Simulation summary

At the BEEF-vdW on rev-vdW-DF2 geometries level, an ordered monolayer of the amine C6H7N (R-NH2 → RNH2*, R = phenyl) on clean GaN(10-10) surface (coverage 3.04 molecules nm⁻², 1 per surface cell) (remark: not checked against measurements; protons moved, so the layer isn't quite the equation's product) shows a reaction energy per molecule relative to the uncoated surface and gas-phase molecules (negative = favorable) of -2.22 eV.